{"formula": "Ba2NiPtN", "sg": "P4/mmm", "xc": "DFT (r2SCAN)", "plasma frequency ω_p [eV]": 3.03, "rms electron group velocity at E_F [×10⁵ m/s]": 5.12, "ρ·λ [×10⁻¹⁶ Ω m²]": 27.6, "minimum plasma frequency [eV]": 1.88, "highest plasma frequency ω_p in any direction [eV]": 4.53, "resistivity–mean free path product along the best axis [×10⁻¹⁶ Ω m²]": 12.3}
{"formula": "Ir4NiLa2Si3", "sg": "No. 115", "xc": "DFT (r2SCAN)", "plasma frequency ω_p [eV]": 2.48, "rms electron group velocity at E_F [×10⁵ m/s]": 2.84, "ρ·λ [×10⁻¹⁶ Ω m²]": 25.0, "minimum plasma frequency [eV]": 0.96, "highest plasma frequency ω_p in any direction [eV]": 2.95, "resistivity–mean free path product along the best axis [×10⁻¹⁶ Ω m²]": 17.8}
{"formula": "Hf2RhGa2", "sg": "P4/mbm", "xc": "DFT (r2SCAN)", "plasma frequency ω_p [eV]": 3.13, "rms electron group velocity at E_F [×10⁵ m/s]": 3.97, "ρ·λ [×10⁻¹⁶ Ω m²]": 20.7, "minimum plasma frequency [eV]": 2.69, "highest plasma frequency ω_p in any direction [eV]": 3.87, "resistivity–mean free path product along the best axis [×10⁻¹⁶ Ω m²]": 14.8}
{"formula": "MnNi2Ac3O9", "sg": "No. 164", "xc": "r2SCAN+U", "plasma frequency ω_p [eV]": 1.37, "rms electron group velocity at E_F [×10⁵ m/s]": 3.72, "ρ·λ [×10⁻¹⁶ Ω m²]": 105, "minimum plasma frequency [eV]": 1.21, "highest plasma frequency ω_p in any direction [eV]": 1.45, "resistivity–mean free path product along the best axis [×10⁻¹⁶ Ω m²]": 98.0}
{"formula": "GdNi5", "sg": "P6/mmm", "xc": "DFT (r2SCAN)", "plasma frequency ω_p [eV]": 4.35, "rms electron group velocity at E_F [×10⁵ m/s]": 3.70, "ρ·λ [×10⁻¹⁶ Ω m²]": 10.9, "minimum plasma frequency [eV]": 4.13, "highest plasma frequency ω_p in any direction [eV]": 4.76, "resistivity–mean free path product along the best axis [×10⁻¹⁶ Ω m²]": 8.80}
{"formula": "MgCa4Ba3", "sg": "No. 123", "xc": "DFT (r2SCAN)", "plasma frequency ω_p [eV]": 2.26, "rms electron group velocity at E_F [×10⁵ m/s]": 3.48, "ρ·λ [×10⁻¹⁶ Ω m²]": 38.0, "minimum plasma frequency [eV]": 0.36, "highest plasma frequency ω_p in any direction [eV]": 2.75, "resistivity–mean free path product along the best axis [×10⁻¹⁶ Ω m²]": 25.7}
{"formula": "CuVTi", "sg": "No. 129", "xc": "DFT (r2SCAN)", "plasma frequency ω_p [eV]": 2.99, "rms electron group velocity at E_F [×10⁵ m/s]": 2.47, "ρ·λ [×10⁻¹⁶ Ω m²]": 14.7, "minimum plasma frequency [eV]": 1.93, "highest plasma frequency ω_p in any direction [eV]": 3.40, "resistivity–mean free path product along the best axis [×10⁻¹⁶ Ω m²]": 11.2}
{"formula": "Mn2Ni", "sg": "Pnma", "xc": "DFT (r2SCAN)", "plasma frequency ω_p [eV]": 1.62, "rms electron group velocity at E_F [×10⁵ m/s]": 1.87, "ρ·λ [×10⁻¹⁶ Ω m²]": 39.4, "minimum plasma frequency [eV]": 1.53, "highest plasma frequency ω_p in any direction [eV]": 1.76, "resistivity–mean free path product along the best axis [×10⁻¹⁶ Ω m²]": 33.4}